orthorhombic iridium monosilicide (IrSi) [Pnma], dissolved Sb, Δμi ≤ 0 and vacancy E_f ≥ 0 as the only bounds on the rich limits, no limits from other compounds
functional: RPBE on r2SCAN geometries
remark: the same calculation in r2SCAN missed its lab check; this route is in doubt
equilibrium Ea for Si-vacancy-assisted diffusion from the ground-state site, Ir-rich: 2.87 eV
Q (V_Si mechanism, equilibrium, Si-rich, from the most stable site): 4.20 eV

NbSi2 [P6222], dissolved Pd, rich limits set by the pure elements or spontaneous vacancies, ignoring other compounds
functional: PBEsol on r2SCAN geometries
remark: the same calculation in r2SCAN missed its lab check
equilibrium Ea for Si-vacancy-assisted diffusion from the ground-state site, Nb-rich: 2.43 eV
Q (V_Si mechanism, equilibrium, Si-rich, from the most stable site): 4.79 eV